Simulation summary

r2SCAN gives a sodium interstitial in tetragonal FeThAsN (space group #129) a volume that one added Na atom takes up of 13.6 Å³ and a change of the cell's net moment with one Na atom added of 0.22 μB.

r2SCAN gives a sodium interstitial in tetragonal Ti3Sr4O10 (space group #139) a volume that one added Na atom takes up of 8.3 Å³ and a change of the cell's net moment with one Na atom added of 0.00 μB.

r²SCAN+rVV10 predicts that a sodium interstitial in monoclinic ordered Mg0.5Cd0.5Te0.25Se0.75 (space group #5) has a volume that one added Na atom takes up of 19.1 Å³ and a change of the cell's net moment with one Na atom added of 0.00 μB.

r2SCAN predicts that a sodium interstitial in orthorhombic perovskite ZrPbO3 (space group #55) has a volume that one added Na atom takes up of 30.9 Å³ and a change of the cell's net moment with one Na atom added of 0.00 μB.